DFT results

compound  symmetry  case  functional  remark  result
CoOsSb₄(110)  P2/m  8.5 Å film  LDA  -  work function φ 4.83 eV
HfO₄Zr(001)  P2₁/c  8.1 Å film  PBE  -  electron affinity (EA) 2.97 eV
Hf₃O₈Ti  P4̄3m  neutral vacancy on the Hf sublattice, 24-atom cell, from the pure elements  r2SCAN  doubtful: it includes the strain energy of another functional's geometry  defect formation energy 17.95 eV
Sb₂Se₃  Pnma  2D sheet, 2 layers  PBE+D3(BJ)  -  average nearest-neighbor distance 2.674 Å; thickness d from the bottommost to the topmost atom 11.23 Å; mean interlayer spacing ⟨d⟩ 5.966 Å
BiGa₂Sb  R3m  neutral vacancy on the Ga sublattice (next to 1 Bi and 3 Sb), 28-atom cell  PBE  -  DOS near EF (about ±0.4 eV) 0.316 states/eV per atom
CuPt-ordered GaInSb₂  R3m  -  PBEsol  doubtful: it includes the strain energy of another functional's geometry  E_form -0.08 eV per atom
AlBiGaO₆Sc  R3  -  MACE-MPA-0 (machine-learned potential)  -  E_form -2.47 eV per atom
HfN₂Zr(110)  P4/mmm  6.8 Å film  PBE  doubtful: it includes the strain energy of another functional's geometry  surface formation energy 1.44 J/m^2
Mo₃Nb₂(100)  C2/m  13.0 Å film  r2SCAN+rVV10  doubtful: it includes the strain energy of another functional's geometry  surface formation energy 3.41 J/m^2
Al₂As₃In₂P  Pm  -  r2SCAN  -  max. Γ phonon freq. (computed cell) 386.5 1/cm; mixing energy relative to In₄PAs₃ and Al₄PAs₃ in the Pm structure 10.28 meV atom⁻¹
MnP-type PdSi  Pnma  (100) surface, 5.5 Å film  r2SCAN  -  surface formation energy 1.63 J/m^2
Zn6Al3GaO12  Pm  -  LDA  -  electron band mass 0.27 m_0